Simulation summary

GeSi₂ (space group I4̄m2, #119), +1.2% uniaxial strain along [001]; PBEsol; mean atomic volume 20.9 Å^3/atom